Simulation summary

We ran HISS on interstitial F in amorphous In-Ga-Zn oxide (In:Ga:Zn = 3:1:1) (at a site where it rests at charge -1 as a fluoride ion, with F bonded to In at 2.11 Å, In at 2.30 Å, Fermi level at the conduction band minimum, against ½F2) (remark: a learned potential made the glass; not checked against measurements; one site in one model) and found that its formation energy (charge -1) is -3.48 eV.

We ran RPBE//rev-vdW-DF2 on Ir(C2H4)2 adsorbed on Ir(111) (remark: the same calculation in rev-vdW-DF2 missed its lab check) and found that its formation energy (against Ir(s), CH4(g) and H2(g)) is 4.62 eV.

When the Si-for-C substitution in the near-interface region of SiO2 on polar-oriented 4H-SiC (0.4 Å into the 4H-SiC from interface 2, the C face, (000-1), of 4H-SiC against SiO2, at a site bonded to 4 Si, Fermi level at the VBM of 4H-SiC, against Si and graphite) is calculated with r2SCAN meta-GGA (remark: one site in one model; includes a wider rearrangement of the stack; not checked against measurements), the formation energy (charge +2) is 4.87 eV.

When Zr(CH3)2Cp adsorbed on Si-terminated ZrSi2(021) (axes c < a < b) is calculated with r2SCAN+rVV10//rev-vdW-DF2 (remark: the same calculation in rev-vdW-DF2 missed its lab check), the formation energy (against Zr(s), CH4(g) and H2(g)) is 4.72 eV.

We ran r2SCAN meta-GGA on the H interstitial at Si3N4/polar Al0.25Ga0.75N interfaces (5.0 Å into the amorphous Si3N4 from interface 1, the metal face, (0001), of Al0.25Ga0.75N against Si3N4, bonded to 1 N at charge +1, bonded to 1 Si at charge -1, Fermi level at the VBM of Al0.25Ga0.75N, against H2 molecules) (remark: one site in one model; its depth differs with its charge; not checked against measurements) and found that its formation energy (charge +1) is -2.21 eV.

We ran HISS on N on O's site in amorphous In-Ga oxide (In:Ga = 1:1) (at an O site originally bonded to Ga at 1.89 Å, Ga at 1.92 Å, In at 2.16 Å, Ga at 2.20 Å, Fermi level at the conduction band minimum, against ½N2 and ½O2) (remark: a learned potential made the glass; not checked against measurements, and a related check on crystals missed; one site in one model) and found that its formation energy (charge -1) is 3.67 eV.

We ran r2SCAN meta-GGA on the F_O defect in a-In-Ga-O (In/Ga = 1/2) (at an O site originally bonded to Ga at 1.84 Å, In at 2.11 Å, In at 2.19 Å, Fermi level at the conduction band minimum, against ½F2 and ½O2) (remark: a learned potential made the glass; not checked against measurements; one site in one model) and found that its formation energy (charge +1) is -0.54 eV and its formation energy (charge -1) is 0.35 eV.

When CHCHCHCHCHCH adsorbed on the Ni(111) surface is calculated with rev-vdW-DF2 (remark: this method missed its lab check), the formation energy (against CH4(g) and H2(g)) is 5.45 eV.

When nitrogen substituting for oxygen in amorphous indium gallium zinc oxide (In:Ga:Zn = 4:1:1) (at an O site originally bonded to In at 2.04 Å, In at 2.09 Å, In at 2.12 Å, Fermi level at the conduction band minimum, against ½N2 and ½O2) is calculated with r2SCAN meta-GGA (remark: a learned potential made the glass; not checked against measurements, and a related check on crystals missed; a single hole may be bound too weakly; one site in one model), the formation energy (charge 0) is 4.60 eV.

We ran RPBE on a vacancy on the hcp Ru(10-12) surface (in a larger cell of 128 sites, ideal cut, lowest-energy termination) (remark: not checked against measurements) and found that its formation energy (against the bulk) is 0.70 eV.

We ran RPBE//rev-vdW-DF2 on AlH2(N(CH3)3) adsorbed on Al-terminated Al3Ta(110) (remark: the same calculation in rev-vdW-DF2 missed its lab check) and found that its formation energy (against Al(s), CH4(g), NH3(g) and H2(g)) is 2.77 eV.

We ran optB88-vdW//rev-vdW-DF2 on O* on Mo(110) with 7.1 pre-adsorbed N* per nm² (1.12 nm² cell) (remark: the same calculation in rev-vdW-DF2 missed its lab check on clean surfaces; the layer rearranges into a higher form than its reference, and a lower one may exist) and found that its formation energy (against H2O(g) and H2(g)) is -1.40 eV and its change in adsorption energy from the clean surface (positive if weaker) is 0.51 eV.